First-principles data

DD-PBE0 + transition-state theory with r²SCAN prefactors gives interstitial H in amorphous In-Ga-Zn oxide (In:Ga:Zn = 1:2:1) (171-atom sample no. 8) (remark: a learned potential made the glass; the activation energy is too high, to judge by measurements) a log10 of the effective defect diffusivity in cm²/s at 100 °C, Fermi level at the conduction band minimum, including trapping at charge -1 of -28.6, a log10 of the effective defect diffusivity in cm²/s at 200 °C, Fermi level at the conduction band minimum, including trapping at charge -1 of -22.8, a log10 of the effective defect diffusivity in cm²/s at 300 °C, Fermi level at the conduction band minimum, including trapping at charge -1 of -19.1 and a log10 of the effective defect diffusivity in cm²/s at 400 °C, Fermi level at the conduction band minimum, including trapping at charge -1 of -16.4.

DD-PBE0 + transition-state theory with r²SCAN prefactors gives H at an interstitial site in amorphous Ga-Zn oxide (Ga:Zn = 2:1 at. ratio) (mean over samples) (remark: a learned potential made the glass; the activation energy is too high, to judge by measurements) a log10 of the defect diffusion coefficient in cm²/s for charge state +1 at 100 °C of -17.9 and a log10 of the defect diffusion coefficient in cm²/s for charge state +1 at 200 °C of -14.4.

DD-PBE0 + transition-state theory with r²SCAN prefactors predicts that H at an interstitial site in amorphous In-Si oxide (In:Si = 14:1 at. ratio) (structure 3, 152 atoms per cell) (remark: a learned potential made the glass; the activation energy is too high, to judge by measurements on In-Ga-Zn oxides) has a log10 of the defect diffusion coefficient in cm²/s for charge state +1 at 100 °C of -18.5, a log10 of the defect diffusion coefficient in cm²/s for charge state +1 at 200 °C of -14.8, a log10 of the defect diffusion coefficient in cm²/s for charge state +1 at 300 °C of -12.5 and a log10 of the defect diffusion coefficient in cm²/s for charge state +1 at 400 °C of -10.8.

HISS + transition-state theory with r²SCAN prefactors gives H at an interstitial site in amorphous Sn-Zn oxide (Sn:Zn = 1:1 at. ratio) (structure 1, 155 atoms per cell) (remark: a learned potential made the glass; the activation energy is too high, to judge by measurements on In-Ga-Zn oxides) a log10 of the defect diffusion coefficient in cm²/s for charge state +1 at 100 °C of -21.2, a log10 of the defect diffusion coefficient in cm²/s for charge state +1 at 200 °C of -17.0, a log10 of the defect diffusion coefficient in cm²/s for charge state +1 at 300 °C of -14.1 and a log10 of the defect diffusion coefficient in cm²/s for charge state +1 at 400 °C of -12.1.

HSE06 (relaxed in HSE06) + transition-state theory with r²SCAN prefactors gives a-In-Ga-Zn-O (In:Ga:Zn = 3:1:1) containing an H_i defect (structure 5, 168 atoms per cell) (remark: a learned potential made the glass; the activation energy is too high, to judge by measurements) a log10 of the defect diffusion coefficient in cm²/s for charge state +1 at 100 °C of -17.3, a log10 of the defect diffusion coefficient in cm²/s for charge state +1 at 200 °C of -13.9 and a log10 of the defect diffusion coefficient in cm²/s for charge state +1 at 300 °C of -11.7.

DD-PBE0 + transition-state theory with r²SCAN prefactors gives interstitial H in amorphous InGaZnO4 of low density (4.75 g/cm³) (mean over samples) (remark: a learned potential made the glass; the activation energy is too high, to judge by measurements) a log10 of the effective defect diffusivity in cm²/s at 100 °C, Fermi level at the conduction band minimum, including trapping at charge -1 of -29.8, a log10 of the effective defect diffusivity in cm²/s at 200 °C, Fermi level at the conduction band minimum, including trapping at charge -1 of -23.8, a log10 of the effective defect diffusivity in cm²/s at 300 °C, Fermi level at the conduction band minimum, including trapping at charge -1 of -19.8 and a log10 of the effective defect diffusivity in cm²/s at 400 °C, Fermi level at the conduction band minimum, including trapping at charge -1 of -17.1.

HSE06 (relaxed in HSE06) + transition-state theory with r²SCAN prefactors gives H at an interstitial site in amorphous Ga-Zn oxide (Ga:Zn = 1:1 at. ratio) (structure 8, 162 atoms per cell) (remark: a learned potential made the glass; the activation energy is too high, to judge by measurements) a log10 of the defect diffusion coefficient in cm²/s for charge state +1 at 100 °C of -15.6.

HISS + transition-state theory with r²SCAN prefactors gives a-In-Ga-Mg-O (In:Ga:Mg = 1:1:1) containing an H_i defect (mean over samples) (remark: a learned potential made the glass; the activation energy is too high, to judge by measurements on In-Ga-Zn oxides) a log10 of the effective defect diffusivity in cm²/s at 100 °C, Fermi level at the conduction band minimum, including trapping at charge -1 of -23.7, a log10 of the effective defect diffusivity in cm²/s at 200 °C, Fermi level at the conduction band minimum, including trapping at charge -1 of -18.8, a log10 of the effective defect diffusivity in cm²/s at 300 °C, Fermi level at the conduction band minimum, including trapping at charge -1 of -15.6 and a log10 of the effective defect diffusivity in cm²/s at 400 °C, Fermi level at the conduction band minimum, including trapping at charge -1 of -13.3.

DD-PBE0 + transition-state theory with r²SCAN prefactors predicts that a-In-Hf-Zn-O (In:Hf:Zn = 3:1:2) containing an H_i defect (structure 1, 145 atoms per cell) (remark: a learned potential made the glass; the activation energy is too high, to judge by measurements on In-Ga-Zn oxides) has a log10 of the effective defect diffusivity in cm²/s at 100 °C, Fermi level at the conduction band minimum, including trapping at charge -1 of -23.6, a log10 of the effective defect diffusivity in cm²/s at 200 °C, Fermi level at the conduction band minimum, including trapping at charge -1 of -18.6, a log10 of the effective defect diffusivity in cm²/s at 300 °C, Fermi level at the conduction band minimum, including trapping at charge -1 of -15.4 and a log10 of the effective defect diffusivity in cm²/s at 400 °C, Fermi level at the conduction band minimum, including trapping at charge -1 of -13.1.

HSE06 (relaxed in HSE06) + transition-state theory with r²SCAN prefactors gives a-SnO2:H_i (mean over samples) (remark: a learned potential made the glass; the activation energy is too high, to judge by measurements on In-Ga-Zn oxides) a log10 of the effective defect diffusivity in cm²/s at 100 °C, Fermi level at the conduction band minimum, including trapping at charge -1 of -18.7, a log10 of the effective defect diffusivity in cm²/s at 200 °C, Fermi level at the conduction band minimum, including trapping at charge -1 of -15.1, a log10 of the effective defect diffusivity in cm²/s at 300 °C, Fermi level at the conduction band minimum, including trapping at charge -1 of -12.7 and a log10 of the effective defect diffusivity in cm²/s at 400 °C, Fermi level at the conduction band minimum, including trapping at charge -1 of -11.1.

DD-PBE0 + transition-state theory with r²SCAN prefactors gives oxygen vacancy (V_O) in a-In2O3 (mean over samples) (remark: a learned potential made the glass; not checked against measurements; some of HISS's saddles weren't converged) a log10 of the defect diffusion coefficient in cm²/s for charge state +2 at 100 °C of -17.4 and a log10 of the defect diffusion coefficient in cm²/s for charge state +2 at 200 °C of -13.9.

HISS + transition-state theory with r²SCAN prefactors predicts that oxygen vacancy in amorphous indium–gallium–zinc oxide (In:Ga:Zn atomic ratio 1:3:2) (structure 1, 168 atoms per cell) (remark: a learned potential made the glass; not checked against measurements; corrected for the glass's own relaxation) has a log10 of the defect diffusion coefficient in cm²/s for charge state +2 at 100 °C of -25.2, a log10 of the defect diffusion coefficient in cm²/s for charge state +2 at 200 °C of -20.1, a log10 of the defect diffusion coefficient in cm²/s for charge state +2 at 300 °C of -16.9 and a log10 of the defect diffusion coefficient in cm²/s for charge state +2 at 400 °C of -14.6.

HSE06 (relaxed in HSE06) + transition-state theory with r²SCAN prefactors gives interstitial H in amorphous In-Ga-Zn oxide (In:Ga:Zn = 1:1:2) (162-atom sample no. 4) (remark: a learned potential made the glass; the activation energy is too high, to judge by measurements) a log10 of the defect diffusion coefficient in cm²/s for charge state +1 at 100 °C of -20.8, a log10 of the defect diffusion coefficient in cm²/s for charge state +1 at 200 °C of -16.8, a log10 of the defect diffusion coefficient in cm²/s for charge state +1 at 300 °C of -14.1 and a log10 of the defect diffusion coefficient in cm²/s for charge state +1 at 400 °C of -12.3.

HSE06 + transition-state theory with r²SCAN prefactors predicts that H at an interstitial site in amorphous In-Mg oxide (In:Mg = 5:1 at. ratio) (structure 5, 145 atoms per cell) (remark: a learned potential made the glass; the activation energy is too high, to judge by measurements on In-Ga-Zn oxides) has a log10 of the defect diffusion coefficient in cm²/s for charge state +1 at 100 °C of -14.8, a log10 of the defect diffusion coefficient in cm²/s for charge state +1 at 200 °C of -12.2, a log10 of the defect diffusion coefficient in cm²/s for charge state +1 at 300 °C of -10.5 and a log10 of the defect diffusion coefficient in cm²/s for charge state +1 at 400 °C of -9.4.

HISS + transition-state theory with r²SCAN prefactors gives a-Ga2O3:H_i (structure 8, 180 atoms per cell) (remark: a learned potential made the glass; the activation energy is too high, to judge by measurements) a log10 of the effective defect diffusivity in cm²/s at 100 °C, Fermi level at the conduction band minimum, including trapping at charge -1 of -25.0, a log10 of the effective defect diffusivity in cm²/s at 200 °C, Fermi level at the conduction band minimum, including trapping at charge -1 of -20.3, a log10 of the effective defect diffusivity in cm²/s at 300 °C, Fermi level at the conduction band minimum, including trapping at charge -1 of -17.2 and a log10 of the effective defect diffusivity in cm²/s at 400 °C, Fermi level at the conduction band minimum, including trapping at charge -1 of -15.0.

DD-PBE0 + transition-state theory with r²SCAN prefactors predicts that H at an interstitial site in amorphous In-Ge oxide (In:Ge = 5:1 at. ratio) (structure 1, 155 atoms per cell) (remark: a learned potential made the glass; the activation energy is too high, to judge by measurements on In-Ga-Zn oxides) has a log10 of the defect diffusion coefficient in cm²/s for charge state +1 at 100 °C of -12.7, a log10 of the defect diffusion coefficient in cm²/s for charge state +1 at 200 °C of -10.5, a log10 of the defect diffusion coefficient in cm²/s for charge state +1 at 300 °C of -9.1 and a log10 of the defect diffusion coefficient in cm²/s for charge state +1 at 400 °C of -8.1.